Computed values

crystal & symmetry & system & theory & remark & result \\
\hline
a-In–Ga–Zn–O with cation ratio In:Ga:Zn = 1:2:1 & - & O atom (bonded to 4 In; 2.54 Å from the defect) at interstitial H (charge +1; as a hydroxyl; nearest metals Ga at 2.4 Å, In at 2.6 Å, In at 2.7 Å, In at 2.9 Å and In at 3.0 Å) & r²SCAN & not checked against measurements; a learned potential made the glass; without the cell's charged background, about 0.2 eV higher per unit of positive charge; with the core hole its sign may differ & O 1s binding energy shift in the initial-state approximation, relative to the O mean in the pristine film -0.08 eV; initial-state O 1s core-level shift (CLS) from the same atom's binding energy in the pristine structure -0.05 eV \\
F_ad on Mo(111) & - & - & rev-vdW-DF2 & this method missed its lab check on binding energies & harmonic Gibbs free energy of adsorption at 10 Pa and 200 °C -4.39 eV; harmonic Gibbs free energy of adsorption at 10 Pa and 300 °C -4.19 eV; harmonic Gibbs free energy of adsorption at 10 Pa and 400 °C -3.99 eV \\
O vacancy close to the Si(001)/HfO$_2$ interface & - & 0.3 Å into the amorphous HfO2 from interface 1, the upper (001) face of Si against HfO2, at a site bonded to 1 Hf + 2 Si, Fermi level at the VBM of Si, against O2 molecules & HSE06 & one site in one model; a lower structure may be missing; not checked against measurements & defect formation energy E$_f$ for q = +2 5.18 eV \\
aqueous cleavage of the Si-O bond of Si(OH)3-OC2H5 (a cluster model of deposited SiO2) by HF2⁻ & - & 3 additional explicit water molecules, 1 M etchant, associative mechanism & ωB97M-V/SMD//B3LYP-D4 & this method missed its lab check & electronic energy ΔE of the product complex referenced to the free reactants -78.5 kJ/mol \\
alpha-AlF3 & R-3c & H on F's site & r2SCAN with HSE06 band edges & - & highest stable charge state 2 e; lowest thermodynamically stable charge state 0.00 e \\
Ta-decorated Σ3(111)/[1$\bar{1}$0] coherent twin GB in fcc-Cu & - & substitutional (Cu replaced), solute loading 1.51 atoms per nm² & r²SCAN & the solute's site lies off the boundary plane & minimum Ta–Cu separation 2.58 angstrom; Bader charge on the tantalum solute 1.18 e; expansion normal to the boundary relative to the clean boundary 0.05 angstrom \\
clean (111) surface of Rh & - & reaction OMe* + H* → MeOH (ligand's removal by adsorbed hydrogen; following MeOH → OMe* + H*), cell cross-section 0.99 nm² parallel to the surface & rev-vdW-DF2//r2SCAN+rVV10 & not checked against measurements; its electronic state is in doubt; r2SCAN+rVV10's magnetism here may be an artefact & E$_{act}$ 0.96 eV; reverse activation energy from the adsorbed products 0.83 eV \\
amorphous silicon nitride with excess silicon and 13 at.% incorporated H (SiN:H, simulated as Si$_{52}$N$_{56}$H$_{16}$) & - & reaction Si-N + H2O → Si-OH + H-N of one molecule with one Si-N bond, at one 1.75 Å bond picked for a low transition state, with the attacked Si bonded to 3 N and 1 Si, and the leaving N to 1 H and 2 Si at angles of 109° and 123° to the bond & r2SCAN on r2SCAN+rVV10 geometries & not checked against measurements; the glass is a bond-switching model & encounter complex energy relative to the infinitely separated molecule and glass -0.35 eV \\
beta-Si$_3$N$_4$ (0001) (clean surface) & - & Al atom (bonded to 3 N of the surface) of reacted AlMe3 (split into Al (on N) and 3 × CH3 (on Si)), surface concentration Γ = 0.67 nm⁻² & r2SCAN ΔSCF on r2SCAN+rVV10 geometries & its lab check passed, but had no case like this; the surface is metastable, as it has a lower form; its calibration, in a metal, may not carry over; other products may be lower & Al 2p3/2 BE (vs. E$_{vac}$ of the adsorbate-free surface, one-point calibration to experiment) 80.32 eV \\
the reaction CH3OH* → CH3* + OH* on Ru(0001) precovered with 1.3 (EtCp) per nm² & - & 1.59 nm² cell & rev-vdW-DF2 & this method missed its lab check on clean surfaces' barriers; only an estimate, as no saddle converged; the clean surface's cell may differ in width & transition-state energy relative to that on the clean surface, both referenced to the gas phase -0.23 eV \\
wurtzite GaN with 8.33% Sr and 8.33% Si on the cation sublattice & - & fully relaxed, single Ga$_{40}$Sr$_4$Si$_4$N$_{48}$ SQS, single domain & r²SCAN & not checked against measurements & piezoelectric modulus e$_{33}$ 0.88 C m⁻²; piezoelectric modulus e$_{31}$ -0.29 C m⁻²; piezoelectric modulus e$_{15}$ -0.32 C m⁻²; thin-film piezoelectric stress constant e31,f (clamped) -0.57 C m⁻² \\
alpha-SnO & - & Al on the Sn site, Δμ$_i$ = 0 for all elements, relative to the elemental phases & r2SCAN+rVV10 with HSE06 band edges & an unsure finite-size correction; not checked against measurements & formation energy with the Fermi level at midgap -1.83 eV; favored charge state for the Fermi level at the gap center 1 e \\